DFT results

- Al2Ti (Cmmm, no. 65), r2SCAN structure, axes a < c < b: GGA-PBEsol areal ballistic conductance for transport normal to the (111) plane 0.422 ×10¹⁵ S/m²
- gas-phase reaction GeMe3(CH2Ph) → GeMe3 + CH2Ph: a collision-limit estimate on ωB97M(2)//PBE0-D3(BJ) (remark: not checked against measurements) upper bound on log10(k∞/s⁻¹) at 200 °C -13.4, upper bound on log10(k∞/s⁻¹) at 300 °C -7.6, upper bound on log10(k∞/s⁻¹) at 400 °C -3.5
- the reaction IrH(PF3)* → IrH* + PF3* on Al/Ir-terminated IrAl(110): harmonic transition-state theory on rev-vdW-DF2 (remark: this method missed its lab check on barriers; only an estimate, as no saddle converged) log10 kf(200 °C) in s⁻¹ 1.2, log10 kf(300 °C) in s⁻¹ 3.2, log10 kf(400 °C) in s⁻¹ 4.5, log10 of the reverse rate constant in s⁻¹ at 300 °C, per site at unit coverages 6.1
- hydrogen-passivated silicon (110) surface, reaction GeH4(g) + H* → GeH3* + H2(g) (exchange with a surface group; the molecule's Ge atom gives one of its own H atoms to the leaving group, and takes the surface's) at a surface Si atom, 1.25 nm² cell: transition-state theory on HSE06-D3(BJ)//r2SCAN+rVV10 (remark: not checked against measurements) log10 of the rate in s⁻¹ per unoccupied site for gas-phase reactant at 1 Torr crossing the barrier at 400 °C -9.2, log10 of the rate in s⁻¹ per unoccupied site for gas-phase reactant at 1 Torr crossing the barrier at 600 °C -5.8, log10 of the rate in s⁻¹ per unoccupied site for gas-phase reactant at 1 Torr crossing the barrier at 800 °C -3.6, log10 of the rate in s⁻¹ per unoccupied site for gas-phase reactant at 1 Torr crossing the barrier at 1000 °C -2.1, log10 of the surface reaction rate constant in s⁻¹, starting from the adsorbed state, at 400 °C -1.9
- antipolar orthorhombic Pbca Hf0.5Zr0.5O2 with an aluminum cation fraction of 6.25% and a compensating oxygen-vacancy concentration of 1.56% of O sites, clamped to the polar phase's (111) plane at +1% biaxial strain, in its own lowest orientation, one quasi-random Hf15Zr15Al2O63 cell: HSE06 on r2SCAN+rVV10 geometries (remark: not checked against measurements) total energy relative to the ferroelectric orthorhombic (Pca2_1) film 8.8 meV per formula unit
- K2Mg5Sn3 (I4/mmm, no. 139), r2SCAN structure: HSE06 + Boltzmann transport with a constant mean free path (remark: the same calculation in r2SCAN missed its lab check; a component's sign depends on the scattering that is assumed; so anisotropic that a polycrystal's value can lie far from the mean) low-field ordinary Hall constant at 295 K for a field applied along the a direction (positive if hole-like) -3.00 ×10⁻¹⁰ m³/C, 295 K low-field ordinary Hall coefficient (B along c, electrons negative, holes positive) 66.2 ×10⁻¹⁰ m³/C, direction-averaged ordinary low-field Hall coefficient RH at 295 K (negative for electrons) 20.1 ×10⁻¹⁰ m³/C
- the reaction CH3C(CH2)N* → CH3C(CH)N* + H* on W(110): r2SCAN+rVV10//rev-vdW-DF2 (remark: not checked against measurements) ΔEr (each adsorbed species calculated separately) -0.64 eV
- gas-phase reaction Te(tBu)2 → TeH(tBu) + Me2C=CH2: PBE0-D3(BJ) (remark: not checked against measurements) 298 K reaction enthalpy 80.1 kJ/mol, entropy of reaction, ΔS_rxn (T = 298 K, P = 1 bar) 191 J/(mol K)
- bare TiN(100) against amorphous SiO2 terminated by 4.1 OH per nm², initial uptake of MoOF4 after the inhibitor aniline (100 Pa; a layer with a one-molecule gap in each cell wherever it stays), precursor at 10 Pa: transition-state theory on optB88-vdW//r2SCAN+rVV10 (no better than guessing on published processes) (remark: r2SCAN+rVV10 missed its lab check on sticking probabilities; first steps on ideal surfaces, not a film's selectivity; one patch of a glass that a learned potential made; the slab has a lower form; this approach missed its lab check on selectivity; uptake on TiN(100) may be too high) decades of uptake selectivity, TiN(100) over SiO2, at 250 °C 0.1, decades of uptake selectivity, TiN(100) over SiO2, at 400 °C 0.8, decades of uptake selectivity, TiN(100) over SiO2, at 550 °C 1.5
- tungsten silicide (I4/mmm, no. 139), randomly distributed substitutional Si on W sites, 5.8 per 100 lattice sites, or 17% of the W sites, atoms at rest, averaged over directions: PBEsol + Kubo-Greenwood (remark: not checked against measurements; the host has few or slow carriers, so it may be off severalfold) ρ0 272 μΩ cm, residual resistivity per unit defect concentration 47 μΩ cm per % of sites
- Al2O3(0001) (α phase, clean surface), O atom (bonded to C and Ti, and to Al of the surface; one of 3 alike) of intact adsorbed Ti(OiPr)4, coverage 0.73 per nm²: r2SCAN+rVV10 bond distance R(O–C) 1.44 Å, bond distance R(O–Ti) 2.07 Å, adsorbate–substrate bond distance d(O–Al) 1.79 Å, vertical offset Δz from the highest non-H atom of the pre-adsorption surface 1.9 Å
- SiF4 on (110)-oriented tetragonal MoSi2 with a mixed Mo/Si terminating layer: optB88-vdW//rev-vdW-DF2 (remark: the same calculation in rev-vdW-DF2 missed its lab check on binding energies) harmonic ΔG_ads at 200 °C, 10 Pa 0.73 eV, harmonic ΔG_ads at 300 °C, 10 Pa 0.94 eV, harmonic ΔG_ads at 400 °C, 10 Pa 1.15 eV
- fluorine incorporated in place of oxygen in an amorphous oxide of In, Ga and Zn in the atomic ratio 1:3:6, at an O site originally bonded to Ga at 1.82 Å, Ga at 1.83 Å, Zn at 1.98 Å, Fermi level at the conduction band minimum, against ½F2 and ½O2: DD-PBE0 (remark: a learned potential made the glass; not checked against measurements; one site in one model; the ion has left its site, so it's more like an interstitial near a neutral vacancy) E^f (q = -1) -0.02 eV
- yttrium aluminum garnet (Y3Al5O12), substitutional Ga on the Y site (Ga_Y): r²SCAN Ga–O nearest-neighbour bond length for charge +1 1.93 Å, off-center displacement of Ga (charge state +1) 0.69 Å, Ga–O nearest-neighbour bond length for charge 0 2.05 Å, off-center displacement of Ga (charge state 0) 0.48 Å, Ga–O nearest-neighbour bond length for charge -2 2.48 Å, off-center displacement of Ga (charge state -2) 0.01 Å
- F_O in low-density a-InGaZnO4 (4.75 g/cm³), at an O site originally bonded to Ga at 1.82 Å, In at 2.15 Å, In at 2.16 Å, Fermi level at the conduction band minimum, against ½F2 and ½O2: DD-PBE0 (remark: a learned potential made the glass; not checked against measurements; one site in one model) E^f (q = +1) 0.09 eV
- adsorbate-free m-HfO2(-111), etch step CF3I(g) → CF3 (on 1 Hf and 1 O) + I (on 2 Hf) (CF3I breaking its C-I bond), 1.31 nm² cell: transition-state theory on RPBE//r2SCAN+rVV10 (remark: not checked against measurements) base-10 logarithm of the forward rate per unoccupied site in s⁻¹, from the gas at 1 Torr, 25 °C -35.2, base-10 logarithm of the forward rate per unoccupied site in s⁻¹, from the gas at 1 Torr, 250 °C -19.6, base-10 logarithm of the forward rate per unoccupied site in s⁻¹, from the gas at 1 Torr, 600 °C -11.0
- SiO2 on (001) silicon (model 2), Si atom (bonded to 1 O at 1.65 Å and 3 Si at 2.31 to 2.38 Å; 1.7 Å from the defect's centre; 1.2 Å into the Si from the interface) at an O vacancy with added H (charge -1; 1.1 Å into the Si from the interface) in a stack: r2SCAN ΔSCF on HSE06 geometries (remark: atoms' shifts narrowly missed their lab check; one small model of the interface; the passivant doesn't stay bonded at the defect; the frozen core made Si's shifts 12% too large in test molecules) Si 2p CLS vs. the same atom with the defect absent -1.25 eV
- bare Pnma-NiSi(010) (shortest cell edge along b), B atom (in BF2; bonded to 2 F, and to Si of the surface) of reacted BF3 (split into BF2 (on Si) and F (on Si)), coverage 0.89 per nm²: r2SCAN+rVV10 (remark: the thin slab distorts; the surface is metastable, as it has a lower form; other products may be lower) bond distance R(B–F) 1.32 Å, adsorbate–substrate bond distance d(B–Si) 2.03 Å, vertical offset Δz from the highest non-H atom of the pre-adsorption surface 1.9 Å
- one O atom filling a single Si vacancy 5.0 Å beneath the Si/Ti-terminated (210) facet of TiSi, axes b < c < a: rev-vdW-DF2 (remark: this method missed its lab check on pure metals) O_Si defect formation energy with chemical potentials from gas-phase H2O minus H2 for O and the elemental solid for Si 0.42 eV
- HfO2 (polar orthorhombic, Pca2_1) co-doped with Y on 3.12% and Gd on 3.12% of cation sites, with charge-compensating vacancies on 1.56% of the O sublattice, stress-free, one quasi-random Hf30YGdO63 cell: r2SCAN+rVV10 cell volume normalised by the number of cation sites 33.50 Å³, ⟨δ_polar⟩ of the anions from fluorite sites 0.274 Å
- CaGa2 (P63/mmc, no. 194), r2SCAN structure: HSE a-axis ρ₀λ figure of merit in the constant-mean-free-path approximation 69.1 ×10⁻¹⁶ Ω m², ρλ along the c axis at constant λ 139 ×10⁻¹⁶ Ω m², ρ×λ figure of merit (constant mean free path, from the isotropic average of the conductivity tensor) 83.0 ×10⁻¹⁶ Ω m²
- lutetium-doped wurtzite GaN (33.3% of cation sites), (0001) film at +1% biaxial strain, one quasi-random Ga32Lu16N48 cell, single domain: r2SCAN+rVV10 (remark: not checked against measurements) e33 2.05 C m⁻², e31 -0.56 C m⁻², e15 -0.23 C m⁻², clamped-film piezoelectric coefficient e31,f -1.72 C m⁻²
- gaseous Co(NO)⁺, doublet, cation of: nitrosylcobalt: ωB97M-V//ωB97X-D3(BJ) (remark: spin-contaminated) quartet–doublet electronic energy gap (EQ − ED) 0.24 eV
- yttrium-doped wurtzite GaN (25% of cation sites), stress-free, one quasi-random Ga36Y12N48 cell, single domain: DFT-LDA (remark: not checked against measurements) e33 1.76 C m⁻², e31 -0.69 C m⁻², e15 -0.37 C m⁻², clamped-film piezoelectric coefficient e31,f -1.55 C m⁻²
- AgLaMg (P-62m, no. 189), r2SCAN structure: r2SCAN + Boltzmann transport with a constant mean free path (remark: this method missed its lab check) low-field ordinary Hall constant at 295 K for a field applied along the a direction (positive if hole-like) 0.064 ×10⁻¹⁰ m³/C, 295 K low-field ordinary Hall coefficient (B along c, electrons negative, holes positive) 5.87 ×10⁻¹⁰ m³/C, direction-averaged ordinary low-field Hall coefficient RH at 295 K (negative for electrons) 2.00 ×10⁻¹⁰ m³/C
- gas-phase reaction Cu(dmae)2 → Cu(dmae) + dmae, dmae: 2-dimethylaminoethoxo: r2SCAN-D4//PBE0-D3(BJ) (remark: not checked against measurements) bond dissociation enthalpy at 298 K 359.2 kJ/mol
- WCl5(ads) on clean Rh(111), coverage 1.01 per nm², intact: rev-vdW-DF2 (remark: the clean slab may have lower forms; at best metastable, as a reacted form is lower in r2SCAN+rVV10) minimum W-Rh distance between adsorbate W and surface Rh 2.46 Å
- D022 Pd3Ta (I4/mmm, no. 139), r2SCAN structure: LAK a-axis ρ₀λ figure of merit in the constant-mean-free-path approximation 13.7 ×10⁻¹⁶ Ω m², ρλ along the c axis at constant λ 18.1 ×10⁻¹⁶ Ω m², ρ×λ figure of merit (constant mean free path, from the isotropic average of the conductivity tensor) 14.9 ×10⁻¹⁶ Ω m²
- GeRuTi (Ima2, no. 46), r2SCAN structure, axes c < a < b: LAK average Fermi velocity 2.61 ×10⁵ m/s
- ruthenium monoaluminide (Pm-3m, no. 221), free-standing (100) slab, 1.04 nm thick,, 7 atomic layers, both faces Al-terminated, with 5.6 H atoms/nm² adsorbed in an ordered layer on the top face: r²SCAN perpendicular offset Δz of H above the highest-lying atom of the film 1.60 Å, smallest H adatom–Al nearest-neighbour separation 1.60 Å
- amorphous SiO2 with 4.1 OH per nm², bis(cyclopentadienyl)dimethylhafnium adsorbed on a full inhibitor layer of bis(dimethylamino)dimethylsilane (bound by SiMe2(NMe2)2 + H* → SiC4H12N* + C2H7N; 2.1 per nm²), less one molecule per cell,, 1.45 nm² cell, gas at 10 Pa: transition-state theory on optB88-vdW//r2SCAN+rVV10 (remark: not checked against measurements; one patch of a glass that a learned potential made; the reference layer relaxed to a lower form; the slab has a lower form; with estimated vibrations) log10 θeq of the intact molecule at 250 °C, neglecting reactions -4.2
- vanadium disilicide (P6222, no. 180), free-standing wire, 0.48 nm across and running along [0001],, 9 atoms per repeat, as V3Si6, 300 K, current along the wire: RPBE on rescaled r2SCAN geometries (remark: not checked against measurements; partly reconstructed from the ideal cut; functionals differ widely on its moments) ballistic quantum conductance at ΔEF = -0.2 eV 1.08 G₀, ballistic quantum conductance at ΔEF = -0.1 eV 1.00 G₀, ballistic quantum conductance at ΔEF = +0.1 eV 1.15 G₀, ballistic quantum conductance at ΔEF = +0.2 eV 2.21 G₀